We ran DFT (r2SCAN) on an O atom (bonded to 2 In and 2 Zn; 3.92 Å from the defect) at interstitial H (charge +1; as a hydroxyl; nearest metals Ga at 2.4 Å, In at 2.4 Å, In at 2.7 Å, Zn at 2.8 Å and Zn at 3.0 Å) in amorphous 2:1:2 indium-gallium-zinc oxide (remark: not checked against measurements; a learned potential made the glass; without the cell's charged background, about 0.2 eV higher per unit of positive charge; with the core hole its sign may differ) and found that its initial-state chemical shift of the O 1s binding energy from its mean in the defect-free film is 0.51 eV and its initial-state oxygen 1s core-electron binding energy minus that of the same atom without the defect is 0.16 eV.

When wurtzite AlN co-doped with Ca (8.33% of cation sites) and Ti (8.33% of cation sites) ((0001) epitaxial film, -3% biaxial strain, alloy modeled by one Al40Ca4Ti4N48 SQS) is calculated with DFT (LDA) (remark: the same calculation in HSE06 missed its lab check), the calculated band-gap energy (counting any defect levels) is 1.7 eV.

When the reaction La(py)2* + 3 F* → La vacancy + LaF3(py)2(g) (py = pyridine) at a top La atom (originally bonded to 9 F) on (0001) facet of LaF3 (1.33 nm^2 surface supercell) is calculated with ωB97M-V//r²SCAN+rVV10 (remark: not checked against measurements; a state may be metastable), the E_des of the etch product is 5.43 eV.

We ran r²SCAN on PBEsol geometries on C_i at the pure screw dislocation, b = (1/2)⟨111⟩, in Ta (Im-3m, No. 229) (b = 1/2⟨111⟩, line direction ⟨111⟩, defect spacing of 8.5 Å along the line) (remark: this method missed its lab check) and found that its Eb to the dislocation, positive if attractive is 0.41 eV.

We ran LC-ωPBE-D3(BJ)/SMD//B3LYP-D4 on the aqueous cleavage of the Si-O bond of SiF3-OSiF3 (a cluster model of SiO2) by HF (3 further explicit waters, etchant at 1 mol/L, associative path) (remark: this method missed its lab check; the change with temperature is unreliable) and found that its lg(k/s⁻¹) per bond from Eyring theory at 80 °C and c(etchant) = 1 mol/L is 7.1.

When a N-on-Al antisite defect in AlN (charge +1, spin 1/2, about Cs symmetry, nucleus: Al with 4 N at 1.86 to 2.11 Å, 3.12 Å from the atom with the most spin) is calculated with r²SCAN on HSE06 geometries, the Voronoi atomic spin population ρ is 0.017 electrons.

We ran DD-r²SCAN on As on O's site in beta-Ga2O3 (C2/m) (on the O site with 4 Ga neighbours at a mean 2.01 Å, net spin 0 μB at charge +3 and 1 μB at charge +2, in a metastable form at charge +2) (remark: it has rearranged away from the named sites; one charge is never the lowest (negative U); the host also self-traps holes; such values missed their lab check) and found that its vertical photoluminescence energy for hole capture at charge +2 is 2.11 eV.

When the etch reaction ZnO(s) + 2 HCl(g) + PEt3(g) → ZnCl2(PEt3)(g) + H2O(g) of periodic bulk crystal of ZnO (P63mc) is calculated with rev-vdW-DF2//r²SCAN+rVV10 (remark: only r2SCAN+rVV10 has a lab check's verdict), the energy of the overall reaction per atom removed is -1.22 eV.

When HfI4 adsorbed on a full inhibitor layer of ethanol (bound by EtOH → C2H5O* + ½ H2; 6.7 per nm²), less one molecule per cell, on clean W(110) (1.48 nm² supercell, gas pressure 10 Pa) is calculated with transition-state theory on r²SCAN+rVV10 (remark: not checked against measurements; the reference layer relaxed to a lower form; with estimated vibrations), the log10 θeq of the intact molecule at 250 °C, neglecting reactions is -9.5.

We ran HSE06-D3(BJ)//r²SCAN+rVV10 on the reaction Si2H6(g) → Si2H5* + H* (dissociative adsorption) at the two atoms of one dimer (bare Si and bare Si) on clean Si(001)-(2×1) with one Ga atom in the nearest equivalent top-layer site not bonded to the reaction site (periodic surface cell, 2.36 nm²) (remark: not checked against measurements) and found that its E_ads of the unreacted molecule (negative = bound) is -0.76 eV and its E(product) − E(separated reactants) is -2.74 eV.

We ran RPBE//PBE0-D3(BJ) on the gas-phase reaction Al(Me-amd)I2 → Al(CH3)I2 + CH3NCNCH3 (Me-amd: N,N'-dimethylacetamidinate) (remark: not checked against measurements) and found that its molar enthalpy of reaction at 298 K is 202.1 kJ mol⁻¹.

When a Ga atom (bonded to 4 O at 1.82 to 1.86 Å) in amorphous 1:3:2 indium-gallium-zinc oxide (no defects, quench #1) is calculated with DFT (r2SCAN) (remark: such values missed their lab check; a learned potential made the glass), the ⁷¹Ga quadrupole coupling C_Q (eQV_zz/h) is 11.2 MHz and the quadrupole asymmetry parameter η is 0.53.

When Cr(C6H6)(CO)3(s) (molecular solid crystallizing in P21/m, primitive cell containing 2 formula units) is calculated with rev-vdW-DF2 (remark: this method missed its lab check on differences between like compounds), the vibrational zero-point energy of the vapour relative to the solid is -4.1 kJ mol⁻¹.

We ran CCSD(T)//ωB97X-D3(BJ) on the gas-phase dissociative ionization e⁻ + Mo(CO)(N2) → Mo(CO)⁺ + N2 + 2 e⁻ (remark: not checked against measurements; a ground state's spin is unsure) and found that its 0 K thermochemical threshold energy is 6.99 eV.

When a freestanding (100)-oriented cubic fluorite CeO2 (Fm-3m) film 5 cation layers thick (bare surfaces) is calculated with r²SCAN+rVV10 (remark: not checked against measurements; the k-mesh can miss a band edge), the Eea relative to the bulk conduction-band edge (mean of both sides) is 5.37 eV.

We ran r²SCAN-D4//ωB97X-D3(BJ) on the gas-phase dissociative electron attachment e⁻ + TiCpH3 → TiCpH2 + H⁻ (remark: not checked against measurements) and found that its 0 K thermochemical threshold energy is 1.81 eV.